Calculated properties

Calculations on Nb (Fm-3m) with r²SCAN (remark: doubtful: it includes the strain energy of another functional's geometry) yield a total energy with respect to the body-centered cubic phase of 325.6 meV atom⁻¹.
With PBEsol, we obtain for fcc chromium (remark: doubtful) a total energy with respect to the body-centered cubic phase of 410.9 meV atom⁻¹.